First-principles data

compound & space group & system & method & electron mobility μ_e at 600 K along the second-highest-mobility axis (AMSET) [cm2/V·s] & relative contribution of polar optical phonons to electron scattering in the pure crystal at 600 K [%] & AMSET-calculated mobility at 600 K for an electron concentration of 10¹⁹ cm⁻³ [cm2/V·s] & n-type electrical conductivity from AMSET at a carrier density of 10¹⁹ cm⁻³ and T = 600 K [S/cm] & electron deformation potential [eV] & electronic relative permittivity ε_el provided to AMSET \\
\hline
TlInSe2 & P63/mmc & temperature: 600, carriers: electrons, doping: 19 & r2SCAN meta-GGA & 26 & 96 & 62 & 99 & 1.7 & 10.7 \\